{"compound": "bilayer with GeI2 on top of PdS2", "method": "HSE06 with r2SCAN's spin-orbit shift", "computed E_g(PdS2) [eV]": 2.214, "computed E_g(GeI2) [eV]": 2.665}